Within r2SCAN meta-GGA, Beᵢ migration in orthorhombic MoN in Pnma, orthorhombic (b < c < a) is found to have a QTAIM (Bader) net atomic charge of Be at the saddle point of 1.31 e, a magnetic moment of Be at the transition state of 0 μ_B, a defect relaxation volume in the saddle-point configuration of 12.9 Å³ and a minimum Be-N distance at the transition state of 1.43 Å.
Be migration by the interstitial mechanism in TiSi in Pnma (axes b < c < a) was studied in r2SCAN meta-GGA, where its Q_Bader(Be), lowest-energy state equals 0.93 e, its magnetic moment of Be in the lowest-energy state equals 0 μ_B, its ΔV_rel (ground state) equals 7.8 Å³, its d_min(Be-Ti) in the lowest-energy configuration equals 2.23 Å and its d_min(Be-Si) in the lowest-energy configuration equals 2.23 Å.
Within r2SCAN meta-GGA, a defect pair of a beryllium dopant on an aluminum site and a carbon dopant on a nitrogen site (Be_Al–C_N) in w-AlN (charge 0, atom: Be with 3 N at 1.72 Å, part of the defect) is found to have a ground-state Bader charge of Be of 1.68 e.
A defect pair of an aluminum dopant on a gallium site and a beryllium dopant on a gallium site (Al_Ga–Be_Ga) in α-GaN (charge -1, atom: Be with 4 N at 1.82 to 1.85 Å, part of the defect) was studied in r2SCAN meta-GGA, where its ground-state Bader charge of Be equals 1.71 e.
Beᵢ migration in tetragonal Ta in P4₂/mnm, tetragonal was studied in r2SCAN meta-GGA, where its Q_Bader(Be), lowest-energy state equals 0.41 e, its magnetic moment of Be in the lowest-energy state equals 0 μ_B, its ΔV_rel (ground state) equals 9.9 Å³ and its d_min(Be-Ta) in the lowest-energy configuration equals 2.17 Å.
Within r2SCAN meta-GGA, vacancy-mediated migration of beryllium in cubic HfN in Fm-3m, cubic (occupying the N lattice site, associated with a missing N atom) is found to have a Q_Bader(Be), lowest-energy state of -1.05 e, a magnetic moment of Be in the lowest-energy state of 0 μ_B, a ΔV_rel (ground state) of 6.2 Å³ and a d_min(Be-Hf) in the lowest-energy configuration of 2.28 Å.
Beᵢ migration in trigonal Ta₂N in P-31m, trigonal was studied in r2SCAN meta-GGA, where its Q_Bader(Be), lowest-energy state equals 0.53 e, its magnetic moment of Be in the lowest-energy state equals 0 μ_B, its ΔV_rel (ground state) equals 7.5 Å³, its d_min(Be-Ta) in the lowest-energy configuration equals 2.23 Å and its d_min(Be-N) in the lowest-energy configuration equals 2.57 Å.